Computed values

Formula  Symmetry  System  Functional  Result  experiment
CrTi2NbN4  R3m  -  TASK  magnetic moment 0.33 μB per atom  -
In1 Nb3 Ru4  R-3m  +1.5% biaxial strain in the (0001) plane  hybrid DFT (HSE06)  calculated band gap E<sub>g</sub> 0.00 eV  -
IrCoRhAl4  Amm2  -  DFT (LDA)  DOS within ~0.2 eV of E<sub>F</sub> 0.425 states/eV per atom  -
rutile vanadium dioxide  -  -  BEEF-vdW  formation energy from the elements -2.38 eV/atom  formation enthalpy -713 kJ/mol, or -2.46 eV/atom (tetragonal)
Ge4 O5 Sn1  I4  -  SOGGA  m<sub>e</sub>* 0.85 m0  -
C<sub>9</sub>H<sub>6</sub>FNO<sub>3</sub>Se  P-1  -  HSE06+D3  volume per atom 11.1 A^3/atom  -
Al2 Co1 Rh1  Fm-3m  -  hybrid DFT (HSE06)  formation energy from the elements -0.89 eV/atom  -
Ge2 S1 Se2 Sn2 Te1  Cm  at 1 GPa  rev-vdW-DF2  volume per atom 25.1 A^3/atom  -
Y3Li4Ge4  Immm  -  hybrid DFT (HSE06)  volume per atom 18.7 A^3/atom  -
Ba1 Hg1 Pb1  P6<sub>3</sub>/mmc  -  SG4  volume per atom 33.4 A^3/atom  -
orthorhombic molybdenum hexafluoride  -  -0.75% uniaxial strain along [001]  M05-2X  calculated band gap E<sub>g</sub> 9.65 eV  -
Cu1 Hf1 In1  P-62m  +1% biaxial strain in the (0001) plane  DFT (r2SCAN)  out-of-plane strain normal to (0001) -1.196 %  -
Mo2 V3 W6  C2/m  -  DFT-PBEsol  compression modulus 284 GPa  -
As1 B1 Ti2  Cmcm  on the lattice of Zr2BAs  DFT-PBEsol  DOS within ~0.2 eV of E<sub>F</sub> 0.551 states/eV per atom  -
S2 Sn3 Te1  P-3m1  -  rSCAN  calculated band gap E<sub>g</sub> 0.00 eV  -
Hf3Br2Cl4  P3m1  -2.25% biaxial strain in the (0001) plane, other dimensions held  HSE06+D3  calculated band gap E<sub>g</sub> 0.97 eV  -
VW4Ge3  I4/mcm  -  DFT (r2SCAN)  volume per atom 14.8 A^3/atom  -
Mg1 N5 Zr4  Immm  -  DFT (r2SCAN)  volume per atom 11.8 A^3/atom  -
Co5 Sb5 V4  I-4  -  DFT-PBEsol  volume per atom 16.5 A^3/atom  -
Ge4 Nb2 Ti1 Zr3  Amm2  +2.25% shear strain between [001] and [010]  hybrid DFT (HSE06)  calculated band gap E<sub>g</sub> 0.00 eV  -
ilmenite-type LN  -  +2.25% uniaxial strain along [1-100], other dimensions held  DFT (r2SCAN)  strain energy 3.525 meV/atom; uniaxial stress (tension positive) 4.886 GPa  -
O6 P2 Ra1  P-31m  on the lattice of RaAs2O6  DFT-PBEsol  elastic modulus C<sub>33</sub> 130.2 GPa; elastic modulus C<sub>44</sub> 38.40 GPa; VRH Poisson's ratio 0.175; longitudinal sound speed in the polycrystalline material 5.348 km/s; polycrystalline shear wave velocity 3.358 km/s; elastic Debye temperature θ<sub>D</sub> 455.9 K  -
Sn3Ge2SiN8  R3m  +0.5% uniaxial strain along [1-100]  hybrid DFT (HSE06)  m<sub>e</sub>* 0.24 m0  -
Ag2 Al1 Ga4 In1 La2  Pmm2  -  hybrid DFT (HSE06)  lowest zone-center optical phonon frequency (negative if imaginary) 50.66 cm^-1  -